Calculated properties

We ran r2SCAN meta-GGA on La2PdPt3Ga2 (P3m1) and found that its incompressibility is 105 GPa.
When Ca5Rh2Sn intermetallic (I4/mcm) is calculated with r2SCAN meta-GGA, the incompressibility is 41 GPa.
When TiCuAuZn (F-43m) is calculated with r2SCAN meta-GGA, the incompressibility is 148 GPa.
We ran r2SCAN meta-GGA on YPtZn2Al intermetallic (Imm2) and found that its incompressibility is 102 GPa.
When SrAgIn2 (Cmcm) is calculated with r2SCAN meta-GGA, the incompressibility is 48 GPa.
When PbFeO(BO3) (Pnma) is calculated with r²SCAN+U, the incompressibility is 72 GPa.
We ran r2SCAN meta-GGA on Fe3AuN (Pm-3m) and found that its incompressibility is 200 GPa.
When the lanthanum cobalt aluminum carbide La2Co2AlC (Immm) is calculated with r2SCAN meta-GGA, the incompressibility is 87 GPa.
When rankinite (Ca3Si2O7) is calculated with r2SCAN meta-GGA, the incompressibility is 93 GPa.
When Pt6GaSn intermetallic (I-42m) is calculated with r2SCAN meta-GGA, the incompressibility is 220 GPa.
When Ba2NF (R-3m) is calculated with r2SCAN meta-GGA, the incompressibility is 52 GPa.
When the bismuth aluminum oxide BiAlO3 (R-3) is calculated with r²SCAN+rVV10, the incompressibility is 50 GPa.